Simulation summary

a 3-atom Bi cluster on Si(111), with one H on each top Si atom (lowest form found, unreacted with the surface) was studied in rev-vdW-DF2 (remark: the same calculation in r2SCAN+rVV10 missed its lab check), where its cluster binding energy per atom with respect to atoms in vacuum (> 0 if bound) equals 1.89 eV.